Calculated properties

Within r2SCAN, the (110) IrCaP surface in I41md, tetragonal (11.7 Å film) is found to have an average nearest-neighbor distance of 2.485 Å, a separation of the film's two opposite outermost atomic planes of 10.31 Å and a minimum atomic pair distance r_min of 2.198 Å.